Simulation summary

Task: estimate the r2SCAN meta-GGA result for a Zn atom (bonded to 4 O; 2.88 Å from the defect) at interstitial H (charge -1; as H on metal; nearest metals In at 1.9 Å, In at 2.1 Å, In at 2.8 Å, In at 2.8 Å and Zn at 2.9 Å) in low-density a-InGaZnO4 model with ρ = 4.75 g·cm⁻³ (remark: such values missed their lab check; a learned potential made the glass; the structure isn't a minimum in HSE06; usually not the lowest form at this charge).
Answer: quadrupole coupling C_Q of ⁶⁷Zn 29.1 MHz and field-gradient asymmetry η 0.35

Q: What does HSE06 on r²SCAN geometries give for a Zn atom (bonded to 5 O; to 4 O without the defect; 2.49 Å from the defect) at interstitial H (charge +1; as a hydroxyl; nearest metals Ga at 2.2 Å, Zn at 2.4 Å, Zn at 2.5 Å, Zn at 2.6 Å and Ga at 2.7 Å) in amorphous ternary oxide containing gallium and zinc in a mole ratio of 1 to 1 (remark: such values missed their lab check; a learned potential made the glass)?
A: The quadrupole coupling C_Q of ⁶⁷Zn is -23.0 MHz.

Task: estimate the r2SCAN meta-GGA result for a Zn atom (bonded to 4 O; 2.95 Å from the defect) at an O vacancy (charge +2; the missing O was bonded to 3 In and 1 Zn; nearest metals In at 2.0 Å, In at 2.2 Å, In at 2.6 Å, Zn at 2.8 Å and Zn at 2.9 Å) in amorphous ternary oxide containing indium and zinc in a mole ratio of 1 to 3 (remark: such values missed their lab check; a learned potential made the glass; includes a lasting rearrangement of the glass).
Answer: quadrupole coupling C_Q of ⁶⁷Zn 21.1 MHz and field-gradient asymmetry η 0.66

Q: What does LAK on r²SCAN geometries give for a Zn atom (bonded to 6 O; to 4 O without the defect; 3.81 Å from the defect) at an O vacancy holding one H (charge +1; as H on metal; the missing O was bonded to 3 In and 1 Zn; nearest metals Zn at 1.9 Å, In at 2.2 Å, In at 2.4 Å, In at 2.6 Å and In at 3.5 Å) in In-Ga-Zn oxide (amorphous, 2:1:1 metal atomic ratio) (remark: such values missed their lab check; a learned potential made the glass)?
A: The quadrupole coupling C_Q of ⁶⁷Zn is 16.9 MHz.

Q: What does HSE06 on r²SCAN geometries give for a Zn atom (bonded to 4 O; 3.79 Å from the defect) at an O vacancy holding one H (charge -1; as H on metal; the missing O was bonded to 1 In, 1 Ga and 1 Zn; nearest metals Zn at 1.8 Å, In at 2.3 Å, Ga at 2.8 Å, Zn at 3.2 Å and Ga at 3.5 Å) in amorphous In-Ga-Zn oxide (In:Ga:Zn = 1:3:2) (remark: such values missed their lab check; a learned potential made the glass; metals trap two of the electrons, and in HSE06 such forms are almost never as stable as charge +1; includes a lasting rearrangement of the glass)?
A: The quadrupole coupling C_Q of ⁶⁷Zn is -20.9 MHz.

Task: estimate the r2SCAN meta-GGA result for a Zn atom (bonded to 4 O; 2.74 Å from the defect) at interstitial H (charge +1; as a hydroxyl; nearest metals Zn at 2.3 Å, Zn at 2.3 Å, Zn at 2.7 Å, Zn at 2.7 Å and Ga at 2.8 Å) in In-Ga-Zn oxide (amorphous, 2:1:3 metal atomic ratio) (remark: such values missed their lab check; a learned potential made the glass).
Answer: quadrupole coupling C_Q of ⁶⁷Zn -16.7 MHz and field-gradient asymmetry η 0.23

Task: estimate the HSE06 on r²SCAN geometries result for a Zn atom (neighbours O at 1.93, 1.98, 2.01 and 2.04 Å; nearest metal Zn at 3.02 Å; 3.02 Å from the defect) at interstitial H (charge +1; as a hydroxyl; nearest metals Ga at 2.4 Å, In at 2.4 Å, In at 2.7 Å, Zn at 2.8 Å and Zn at 3.0 Å) in In-Ga-Zn oxide (amorphous, 2:1:2 metal atomic ratio) (remark: such values missed their lab check; a learned potential made the glass).
Answer: quadrupole coupling C_Q of ⁶⁷Zn 12.1 MHz and field-gradient asymmetry η 0.56

Task: estimate the LAK on r²SCAN geometries result for a Zn atom (neighbours O at 1.94, 2.04, 2.16 and 2.21 Å; H at 1.66 Å; nearest metal Zn at 2.90 Å; 1.66 Å from the defect) at interstitial H (charge -1; as H on metal; nearest metals Zn at 1.7 Å, In at 2.0 Å, Ga at 2.9 Å, Zn at 2.9 Å and Zn at 3.2 Å) in In-Ga-Zn oxide (amorphous, 3:1:2 metal atomic ratio) (remark: such values missed their lab check; a learned potential made the glass; usually not the lowest form at this charge).
Answer: quadrupole coupling C_Q of ⁶⁷Zn -24.6 MHz and field-gradient asymmetry η 0.32

Task: estimate the r²SCAN with semicore states result for a Zn atom (bonded to 4 O at 1.88 to 2.04 Å) in In-Ga-Zn oxide (amorphous, 1:1:2 metal atomic ratio) (defect-free, quenched sample 3) (remark: such values missed their lab check; a learned potential made the glass).
Answer: quadrupole coupling C_Q of ⁶⁷Zn 23.4 MHz

Task: estimate the r2SCAN meta-GGA result for a Zn atom (bonded to 4 O; 3.03 Å from the defect) at an O vacancy (charge +2; the missing O was bonded to 4 Zn; nearest metals Zn at 1.7 Å, Zn at 2.1 Å, Zn at 2.9 Å, Zn at 2.9 Å and Zn at 3.0 Å) in amorphous In-Zn oxide (In:Zn = 1:5) (remark: such values missed their lab check; a learned potential made the glass).
Answer: quadrupole coupling C_Q of ⁶⁷Zn -13.6 MHz and field-gradient asymmetry η 0.85

Q: What does r2SCAN meta-GGA give for a Zn atom (bonded to 4 O at 1.89 to 2.04 Å) in amorphous In-Ga-Zn oxide (In:Ga:Zn = 4:2:3) (defect-free, quenched sample 1) (remark: such values missed their lab check; a learned potential made the glass)?
A: The quadrupole coupling C_Q of ⁶⁷Zn is 19.3 MHz and the field-gradient asymmetry η is 0.35.

Task: estimate the HSE06 on r²SCAN geometries result for a Zn atom (bonded to 5 O; 3.81 Å from the defect) at interstitial H (charge -1; as H on metal; nearest metals Ga at 1.6 Å, Zn at 2.0 Å, Zn at 2.8 Å, Zn at 2.9 Å and Zn at 3.1 Å) in amorphous ternary oxide containing gallium and zinc in a mole ratio of 1 to 5 (remark: such values missed their lab check; a learned potential made the glass; usually not the lowest form at this charge; includes a lasting rearrangement of the glass).
Answer: quadrupole coupling C_Q of ⁶⁷Zn 18.6 MHz

Q: What does HSE06 on r²SCAN geometries give for a Zn atom (bonded to 4 O at 1.90 to 2.10 Å) in amorphous In-Zn oxide (In:Zn = 2:1) (defect-free, quenched sample 2) (remark: such values missed their lab check; a learned potential made the glass)?
A: The quadrupole coupling C_Q of ⁶⁷Zn is 20.3 MHz.

Task: estimate the HSE06 on r²SCAN geometries result for a Zn atom (bonded to 4 O; 3.86 Å from the defect) at interstitial H (charge -1; as a hydroxyl; nearest metals In at 2.5 Å, Zn at 2.7 Å, Zn at 2.7 Å, Zn at 2.7 Å and Zn at 2.7 Å) in In-Ga-Zn oxide (amorphous, 1:1:4 metal atomic ratio) (remark: such values missed their lab check; a learned potential made the glass; metals trap two of the electrons, and in HSE06 such forms are almost never as stable as charge +1; includes a lasting rearrangement of the glass).
Answer: quadrupole coupling C_Q of ⁶⁷Zn 20.3 MHz

Task: estimate the HSE06 on r²SCAN geometries result for a Zn atom (neighbours O at 1.90 and 1.90 Å; H at 1.61 Å; nearest metal Zn at 2.89 Å; 1.61 Å from the defect) at an O vacancy holding two H (charge 0; as two H on metals; the missing O was bonded to 1 Ga and 3 Zn; nearest metals Zn at 1.7 Å, Zn at 1.9 Å, Zn at 1.9 Å, Ga at 2.4 Å and In at 3.5 Å) in amorphous In-Ga-Zn oxide (In:Ga:Zn = 1:2:1) (remark: such values missed their lab check; a learned potential made the glass; includes a lasting rearrangement of the glass).
Answer: quadrupole coupling C_Q of ⁶⁷Zn 50.0 MHz and field-gradient asymmetry η 0.20

Task: estimate the LAK on r²SCAN geometries result for a Zn atom (bonded to 4 O; 3.14 Å from the defect) at interstitial H (charge -1; as a hydroxyl; nearest metals In at 2.6 Å, In at 2.6 Å, In at 2.8 Å, Zn at 3.1 Å and In at 3.2 Å) in In-Ga-Zn oxide (amorphous, 2:2:1 metal atomic ratio) (remark: such values missed their lab check; a learned potential made the glass; metals trap two of the electrons, and in HSE06 such forms are almost never as stable as charge +1; includes a lasting rearrangement of the glass).
Answer: quadrupole coupling C_Q of ⁶⁷Zn -29.8 MHz

Q: What does HSE06 on r²SCAN geometries give for a Zn atom (bonded to 4 O at 1.88 to 2.07 Å) in amorphous ternary oxide containing indium and zinc in a mole ratio of 1 to 2 (defect-free, quenched sample 2) (remark: such values missed their lab check; a learned potential made the glass)?
A: The quadrupole coupling C_Q of ⁶⁷Zn is -33.4 MHz.

Q: What does r2SCAN meta-GGA give for a Zn atom (bonded to 5 O; to 4 O without the defect; 3.70 Å from the defect) at an O vacancy holding one H (charge -1; as H on metal; the missing O was bonded to 3 Ga; nearest metals Ga at 1.8 Å, Ga at 2.0 Å, Ga at 2.3 Å, In at 2.8 Å and Ga at 2.9 Å) in In-Ga-Zn oxide (amorphous, 1:4:1 metal atomic ratio) (remark: such values missed their lab check; a learned potential made the glass; metals trap two of the electrons, and in HSE06 such forms are almost never as stable as charge +1; includes a lasting rearrangement of the glass)?
A: The quadrupole coupling C_Q of ⁶⁷Zn is 27.3 MHz and the field-gradient asymmetry η is 0.66.

Q: What does r2SCAN meta-GGA give for a Zn atom (neighbours O at 1.95, 1.96 and 1.97 Å; H at 1.64 Å; nearest metal Zn at 2.77 Å; 1.64 Å from the defect) at interstitial H (charge -1; as H on metal; nearest metals Zn at 1.6 Å, Zn at 1.7 Å, Ga at 2.3 Å, Zn at 2.9 Å and Zn at 3.0 Å) in In-Ga-Zn oxide (amorphous, 1:3:6 metal atomic ratio) (remark: such values missed their lab check; a learned potential made the glass; usually not the lowest form at this charge)?
A: The quadrupole coupling C_Q of ⁶⁷Zn is 19.1 MHz and the field-gradient asymmetry η is 0.37.

Task: estimate the LAK on r²SCAN geometries result for a Zn atom (bonded to 4 O at 1.92 to 2.10 Å) in amorphous In-Zn oxide (In:Zn = 1:1) (defect-free, quenched sample 1) (remark: such values missed their lab check; a learned potential made the glass).
Answer: quadrupole coupling C_Q of ⁶⁷Zn -20.3 MHz

Task: estimate the r2SCAN meta-GGA result for a Zn atom (bonded to 4 O at 1.90 to 2.09 Å) in amorphous ternary oxide containing gallium and zinc in a mole ratio of 1 to 2 (defect-free, quenched sample 2) (remark: such values missed their lab check; a learned potential made the glass).
Answer: quadrupole coupling C_Q of ⁶⁷Zn 22.4 MHz and field-gradient asymmetry η 0.67